Computed values

crystal & space group & system & functional & remark & result \\
\hline
Ti2NbSi6 & C222 & (001) surface, 13.1 Å film & DFT-PBEsol & - & DOS near E_F (about ±0.2 eV) 0.548 states/eV per atom \\
Rh2Zn(001) surface & I4/mmm, no. 139 & 10.9 Å film & r2SCAN+rVV10 & - & calculated bandgap energy 0.00 eV \\
SrRuFeO6 & P312, no. 149 & Fe-site Mn, 1 in 6 & DFT (r2SCAN) & - & largest single-site spin moment (m_max) 2.586 Bohr magnetons \\
MoInF6 & R-3, no. 148 & Mo-site Nb, 1 in 4 & DFT-PBEsol & - & largest single-site spin moment (m_max) 1.921 Bohr magnetons \\
Pt3PdS8 & R-3m, no. 166 & - & r2SCAN+D3(BJ) & - & calculated bandgap energy 0.56 eV \\
Fe5Ni6Si & C2/m & - & hybrid DFT (HSE06) & - & DOS near E_F (about ±0.4 eV) 0.304 states/eV per atom; DOS spin polarization near E_F -30.11 %; largest single-site spin moment (m_max) 3.284 Bohr magnetons \\
MgZn2S3(100) surface & I-4m2, no. 119 & 5.8 Å film & DFT-PBEsol & - & EA 3.48 eV \\
La2Rh4InSn3 & P-4m2, no. 115 & neutral Rh vacancy (site 3 of 3), 30-atom cell, from the pure elements & DFT-PBEsol & - & E_f 0.91 eV \\
Ru5PdGa6 & Immm & - & DFT (r2SCAN) & - & formation enthalpy -0.41 eV/atom \\
Hf2Sb(001) surface & I4/mmm, no. 139 & 9.4 Å film & DFT-PBEsol & - & work function Φ 4.18 eV \\
Ca2In8Sn & Cmmm, no. 65 & Ca-site Hf, 1 in 6 & DFT (LDA) & doubtful: it includes the strain energy of another functional's geometry & substitution energy E_sub 1.27 eV \\
Ti3WAl2 & P4/mmm, no. 123 & - & r2SCAN+D3(BJ)-ATM & - & DOS near E_F (about ±0.4 eV) 0.641 states/eV per atom \\